Na4AgCl5 (Immm), under biaxial strain of -4.5% in the (001) plane, other dimensions fixed | PBEsol | energy relative to the unstrained cell 23.66 meV/atom | mean in-plane stress, positive in tension -4.067 GPa